DFT results

compound & space group & system & theory & formation energy [eV] \\
\hline
tetragonal ordered Sn0.25Si0.75 & P-4m2, #115 & neutral Si-site vacancy (next to 2 Si and 2 Sn), 32-atom supercell, Si-rich conditions & r2SCAN & 1.97 \\